First-principles data

[DFT-r2SCAN] LaCeOs2As2O2 [P4mm]: formation energy = -1.9 eV/atom
[r²SCAN+rVV10] Tc(SO4)2 [C2/c]: formation energy = -1.4 eV/atom